Compound & Theory & d$_{min}$(Sr-I), central atom to ligand [Å] & Upper end of the range of central Sr to ligand I distances [Å] & Intrinsic atomic orbital charge on the central Sr [e] & Bader charge of the central Sr atom [e] & Distance between the two central atoms [Å] \\
\hline
gaseous [SrI2]2 & PBE0-D3(BJ) & 2.985 & 3.303 & 1.66 & 1.55 & 3.819 \\